First-principles data

As2 O3 in F-43m, no. 216
functional: r2SCAN+D4
crystallographic density D_x: 5.67 g/cc
signed distance to the hull of all other phases (positive above): 535 meV/atom
N(E_F): 0.17 per eV per atom
lab value: As2 O3 (cubic, Fd-3m): density = 3.865 g/cm³

As in Pmma, no. 51
functional: DFT (r2SCAN)
formation energy from the elements: 0.01 eV per atom
lab value: As (yellow): formation enthalpy = 14.6 kJ/mol (298 K)

Cd2 Ni3 O5 in R-3m, no. 166
functional: r2SCAN+U
formation energy from the elements: -1.21 eV per atom

TlHgF3 in Pm-3m
functional: r2SCAN+rVV10
crystallographic density D_x: 8.42 g/cc
signed distance to the hull of all other phases (positive above): 67 meV/atom
crystal binding energy relative to isolated atoms: 2.87 eV per atom

tetragonal ZrOS in P4/nmm
functional: DFT (PBE)
crystallographic density D_x: 5.55 g/cc
signed distance to the hull of all other phases (positive above): 32 meV/atom
crystal binding energy relative to isolated atoms: 6.60 eV per atom
lab value: ZrOS (cubic, P213): density = 4.87 g/cm³

Al2 Cu1 N4 P1 in I-42m, no. 121
functional: HSEsol
calculated bandgap: 2.93 eV

As1 Eu5 Nb4 O20 in I4₁/a, no. 88
functional: DFT (r2SCAN)
remark: the magnetic order is undecided
max. atomic moment: 5.97 μ_B
saturation magnetization: 0.00 T

Ba1 I3 Sr1 in Cc, no. 9
functional: r2SCAN+rVV10
volume: 41.8 Å3/atom

YNi2B2 in C2/c
functional: DFT (r2SCAN)
elastic shear modulus: 74 GPa
E-modulus: 194 GPa

K1 Sb1 Se3 in P-1, no. 2
functional: hybrid DFT (HSE06)
calculated bandgap: 1.56 eV

F1 Mn1 O3 V1 in Cc, no. 9
functional: r2SCAN+U
crystallographic density D_x: 4.30 g/cc
signed distance to the hull of all other phases (positive above): 53 meV/atom

Mn1 O4 Pb2 in P4₂/mbc, no. 135
functional: DFT (r2SCAN)
crystallographic density D_x: 8.22 g/cc
signed distance to the hull of all other phases (positive above): 36 meV/atom
crystal binding energy relative to isolated atoms: 4.47 eV per atom

As1 Pt1 Tb1 in P6₃mc, no. 186
functional: DFT (r2SCAN)
formation energy from the elements: -1.39 eV per atom

Ca2Fe2O5 in I-42m
functional: r2SCAN+U+rVV10
magnetization M: 0.00 μB per atom

Ca1 Li1 O4 Sb1 in P2/m, no. 10
functional: DFT (r2SCAN)
signed distance to the hull of all other phases (positive above): 96 meV/atom

4H-SnS₂
functional: HSE06+D3
volume: 21.8 Å3/atom